Calculated properties

* ZrNb4TaGe4 (P4/m): MS-PBEl (remark: doubtful: it includes the strain energy of another functional's geometry) Zr5TaGe4–Nb5TaGe4 mixing energy (P4/m endmembers as reference) 11.05 meV/atom